1. α-quartz SiO2 (P3221), Cd on Si's site, net spin 1 μB at charge -1 and 0 μB at charge -2: r²SCAN (remark: such values missed their lab check) full width at half maximum of the emission band at 0 K for electron capture at charge -1 0.54 eV, emission bandwidth at 0 K for hole capture by a center of charge -2 0.53 eV